First-principles data

Ba2RhPd3Sb4 (P-4m2)
functional: r2SCAN
electrons per atom (filled shells, Sb 5s): 1.7
band centre from the Fermi level (filled shells, Sb 5s): -9.62 eV
electrons per atom (filled shells, Sb 5p): 3.7
band centre from the Fermi level (filled shells, Sb 5p): -3.21 eV

CsTlMo2O8 (P-3m1)
functional: r2SCAN
electrons per atom (filled shells, Mo 4d): 3.4
band centre from the valence band top (filled shells, Mo 4d): -3.10 eV
electrons per atom (filled shells, O 2p): 4.8
band centre from the valence band top (filled shells, O 2p): -1.48 eV

FeCuP6 (C2/m)
functional: r2SCAN
electrons per atom (filled shells, Fe 3d): 7.1
band centre from the Fermi level (filled shells, Fe 3d): -2.02 eV
electrons per atom (filled shells, Cu 3d): 9.5
band centre from the Fermi level (filled shells, Cu 3d): -4.37 eV
electrons per atom (filled shells, P 3p): 3.4
band centre from the Fermi level (filled shells, P 3p): -4.48 eV

Zr3Pd2Ga4 (C2/m)
functional: r2SCAN
electrons per atom (filled shells, Zr 4d): 3.0
band centre from the Fermi level (filled shells, Zr 4d): -2.20 eV
electrons per atom (filled shells, Pd 4d): 9.1
band centre from the Fermi level (filled shells, Pd 4d): -3.83 eV
electrons per atom (filled shells, Ga 4s): 1.1
band centre from the Fermi level (filled shells, Ga 4s): -7.00 eV

FeCoAs6 (C2/m)
functional: r2SCAN
electrons per atom (filled shells, Fe 3d): 6.9
band centre from the Fermi level (filled shells, Fe 3d): -1.93 eV
electrons per atom (filled shells, Co 3d): 7.9
band centre from the Fermi level (filled shells, Co 3d): -1.89 eV
electrons per atom (filled shells, As 4s): 1.7
band centre from the Fermi level (filled shells, As 4s): -10.95 eV

Zr2Nb4C3Sb3 (C2/c)
functional: r2SCAN
electrons per atom (filled shells, Zr 4d): 3.0
band centre from the Fermi level (filled shells, Zr 4d): -3.22 eV
electrons per atom (filled shells, Nb 4d): 4.1
band centre from the Fermi level (filled shells, Nb 4d): -3.20 eV
electrons per atom (filled shells, C 2p): 3.2
band centre from the Fermi level (filled shells, C 2p): -4.14 eV

V2MoO8 (Cmm2)
functional: r²SCAN+rVV10
electrons per atom (filled shells, V 3d): 2.9
band centre from the valence band top (filled shells, V 3d): -3.51 eV
electrons per atom (filled shells, Mo 4d): 3.3
band centre from the valence band top (filled shells, Mo 4d): -4.86 eV
electrons per atom (filled shells, O 2p): 4.7
band centre from the valence band top (filled shells, O 2p): -2.72 eV

CeFe2Br8 (C2/m)
functional: r²SCAN+U+rVV10
electrons per atom (filled shells, Ce 5d): 2.0
electrons per atom (filled shells, Ce 4f): 1.0
band centre from the valence band top (filled shells, Ce 4f): -0.99 eV
electrons per atom (filled shells, Fe 3d): 6.2
band centre from the valence band top (filled shells, Fe 3d): -3.91 eV
electrons per atom (filled shells, Br 4p): 5.4

K2Np3O8(SeO3)2 (P-1)
functional: r²SCAN+U
electrons per atom (filled shells, Se 4p): 2.1
band centre from the valence band top (filled shells, Se 4p): -4.84 eV
electrons per atom (filled shells, O 2p): 4.6
band centre from the valence band top (filled shells, O 2p): -2.54 eV

Cs2GdYTe4 (P-3m1)
functional: r²SCAN+rVV10
electrons per atom (filled shells, Te 5s): 1.7
band centre from the valence band top (filled shells, Te 5s): -10.08 eV
electrons per atom (filled shells, Te 5p): 4.8
band centre from the valence band top (filled shells, Te 5p): -1.52 eV

B4PoO8 (C2/c)
functional: r2SCAN
electrons per atom (filled shells, B 2p): 1.1
band centre from the valence band top (filled shells, B 2p): -5.99 eV
electrons per atom (filled shells, Po 6p): 1.7
band centre from the valence band top (filled shells, Po 6p): -4.41 eV
electrons per atom (filled shells, O 2p): 4.9
band centre from the valence band top (filled shells, O 2p): -3.47 eV

Cs3Co(NO2)6 (Fm-3)
functional: r²SCAN+U
electrons per atom (filled shells, Cs 5p): 6.0
band centre from the valence band top (filled shells, Cs 5p): -6.10 eV
electrons per atom (filled shells, Co 3d): 7.5
band centre from the valence band top (filled shells, Co 3d): -1.86 eV
electrons per atom (filled shells, N 2p): 2.5
band centre from the valence band top (filled shells, N 2p): -7.02 eV

Ir2GeSb (Pmc21)
functional: r2SCAN
electrons per atom (filled shells, Sb 5s): 1.5
band centre from the Fermi level (filled shells, Sb 5s): -10.55 eV
electrons per atom (filled shells, Sb 5p): 3.1
band centre from the Fermi level (filled shells, Sb 5p): -4.71 eV

PdCrF6 (R-3)
functional: r²SCAN+U
electrons per atom (filled shells, Pd 4d): 7.9
band centre from the valence band top (filled shells, Pd 4d): -2.91 eV
electrons per atom (filled shells, Cr 3d): 3.8
band centre from the valence band top (filled shells, Cr 3d): -2.42 eV
electrons per atom (filled shells, F 2p): 5.6
band centre from the valence band top (filled shells, F 2p): -4.07 eV

Pd3PtAl3Si (R3)
functional: r2SCAN
electrons per atom (filled shells, Si 3p): 2.8
band centre from the Fermi level (filled shells, Si 3p): -5.01 eV

HfCo2SiB (I4mm)
functional: r2SCAN
electrons per atom (filled shells, B 2p): 2.7
band centre from the Fermi level (filled shells, B 2p): -4.07 eV